DFT results

rigid-ion Morse (force field) gives MgCaGe4O10 [No. 1] a shear modulus (Hill average) of 72.95 GPa, a Young's modulus (Hill average) of 186.5 GPa, a highest zone-centre vibration of the computed cell of 940.4 cm⁻¹, a Poisson's ratio (Hill average) of 0.278, a longitudinal speed of sound in a polycrystal of 7.069 km/s and a transverse speed of sound in a polycrystal of 3.920 km/s.
PBE gives the (110) low-cristobalite gallium phosphate surface (9.7 Å film) an electron affinity of 3.78 eV.